Compound & Symmetry & Case & Functional & Remark & Result \\
\hline
NiSi & Pnma & H-O pair (interstitial H and O off-centre on a vacant Ni site), MnP type structure, 96-site supercell, 2.32 Å apart, sharing no host neighbours, H beside 1 Ni and 1 Si, O beside 3 Si & r²SCAN & - & change in relaxation volume upon pair formation -0.8 Å3; maximum host-atom displacement 0.30 Å; q_Bader(H) -0.41 e; d_min(H-Ni) 1.57 Å; q_Bader(O) -1.73 e; d_min(O-Si) 1.74 Å \\
theta-Al2O3 & C2/m & vacancy of Al next to interstitial H, charge +1, spin 3/2, on the Al site with 4 O at a mean 1.77 Å, about Cs symmetry, nucleus: Al with 4 O at 1.75 to 1.80 Å, 3.38 Å from the atom with the most spin, mean of 2 alike & r2SCAN on HSE06 geometries & the isotropic part lacks core polarization & isotropic hyperfine parameter a for ²⁷Al -4.88 MHz; b(²⁷Al) = (A_∥ − A_iso)/2 0.23 MHz \\
Si-terminated TaSi₂(101̄2) slab with Ir substituted at one Si site 4.2 Å below the surface & - & - & RPBE on rescaled rev-vdW-DF2 geometries & the same calculation in rev-vdW-DF2 missed its lab check on pure metals & energy to replace one silicon atom with iridium using the elemental solids as reservoirs 1.15 eV \\
Ni at the grain boundary of a Σ13 (431)[1̄11] symmetric tilt bicrystal of bcc Mo & - & 0.99 solutes per nm² of boundary & GGA-PBEsol & the same calculation in r2SCAN missed its lab check & lowest segregation energy E_seg,min with respect to the most stable solute site in bulk Mo (negative if bound) -1.00 eV \\
surface reaction RhCl* + H* = Rh* + HCl* on the (100) facet of Rh & - & - & harmonic transition-state theory on rev-vdW-DF2 & this method missed its lab check on barriers; freeing the products takes more than this barrier; no saddle, and the path may rise further; a reactant or product has no intact minimum & log10 k_fwd (s⁻¹ per site, unit coverages) at 200 °C -1.7; log10 k_fwd (s⁻¹ per site, unit coverages) at 300 °C 1.2; log10 k_fwd (s⁻¹ per site, unit coverages) at 400 °C 3.2 \\
bixbyite In₂O₃ & - & Bi_In defect, charge +1, spin 1/2, on the In site with 6 O at a mean 2.19 Å, about C2 symmetry, nucleus: In with 6 O at 2.13 to 2.22 Å, 3.89 Å from the atom with the most spin, mean of 2 alike & r2SCAN on HSE06 geometries & - & C_Q(¹¹⁵In) -97.3 MHz; spin density integrated over the atom's Voronoi cell 0.002 electrons \\
zinc blende ZnS & - & Cl_S defect & r²SCAN & - & Bader charge on Cl for defect charge state q = +1 -0.66 e; Bader charge on Cl for defect charge state q = -1 -0.68 e \\
amorphous InGaZnO_x (In/Ga/Zn molar ratio 10/1/1) & - & O atom (neighbours In at 2.12 Å (which has 6 O), In at 2.15 Å (5 O), In at 2.20 Å (6 O), In at 2.27 Å (5 O)), no defects, quench #7, broadening = 1 eV, energy calibrated to expt. ZnO peak & r2SCAN with a full core hole & such values missed their lab check; a learned potential made the glass & O K-edge absorption threshold (taken at a cross-section of 0.25 Mb) 531.86 eV; absorption-weighted mean photon energy ⟨E⟩ at the O K edge from 528 to 548 eV 538.02 eV; location of the 1st of 2 maxima in the O K-edge absorption cross-section 533.7 eV; absorption peak position E_peak at the O K edge (peak 2 of 2) 538.8 eV \\
m-HfO₂ & - & Y_Hf-Si_Hf, charge 0, spin 1/2, about C1 symmetry, nucleus: O with 3 Hf at 2.05 to 2.13 Å, 2.72 Å from the atom with the most spin & HSE06 & a lower, rearranged state exists & ¹⁷O Fermi contact term -3.71 MHz; ¹⁷O dipolar hyperfine coupling T (A∥ = a_iso + 2T) -2.87 MHz; e²qQ/h for ¹⁷O -0.73 MHz; EFG asymmetry parameter η 0.75; spin density integrated over the atom's Voronoi cell 0.015 electrons; PAW-sphere s spin population of the atom 0.001 electrons \\
atomic N adsorbed on bare Si(111), with adatoms and rest atoms (2×2) & - & coverage 0.65 per nm² & r2SCAN+rVV10 & - & length of the shortest adsorbate-to-surface N-Si bond 1.66 Å \\
La₂Si₂O₇ (amorphous) & - & one N2 molecule, lowest-energy interstitial site of one cell, centre 2.74 Å from the nearest pristine host atom, shortest contact with the host N···O 2.70 Å, static configuration & r2SCAN+rVV10 & a learned potential made the glass & ω_harm of the guest (highest mode, fixed host) 2460 cm⁻¹; 2nd highest harmonic frequency of the guest (host atoms fixed) 220 cm⁻¹; 3rd highest harmonic vibrational wavenumber of the guest in the rigid glass 180 cm⁻¹; 4th highest guest harmonic frequency in the frozen-host approximation 160 cm⁻¹; 5th highest guest harmonic frequency in the frozen-host approximation 150 cm⁻¹; 6th highest guest harmonic frequency in the frozen-host approximation 110 cm⁻¹ \\
GeSe (amorphous) & - & reaction Ge-Ge + H2S → Ge-SH + H-Ge of one molecule with one Ge-Ge bond, at one 2.6 Å bond picked as typical, with the attacked Ge bonded to 3 Se and 1 Ge, and the leaving Ge to 2 Se and 1 Ge at angles of 94° and 103° to the bond, with the molecule beside it, before it reacts & r2SCAN+rVV10 & a learned potential made the glass; other bonds change too & attacked-Ge Bader charge 0.65 e; AIM charge on the departing germanium atom 0.56 e; Bader charge q of the S from the incoming molecule -0.22 e; partial charge (Bader) on the transferred H 0.12 e \\